An O atom (bonded to 1 In and 2 Ga; 3.68 Å from the defect) at interstitial H (charge +1; as a hydroxyl; nearest metals Ga at 2.6 Å, In at 2.6 Å, Zn at 2.6 Å, Zn at 2.9 Å and Ga at 3.2 Å) in amorphous InGaZnO4 was studied in HSE06 on r2SCAN geometries (remark: such values missed their lab check; a learned potential made the glass; includes a lasting rearrangement of the glass), where its ¹⁷O NMR quadrupolar coupling parameter C_Q equals 5.56 MHz.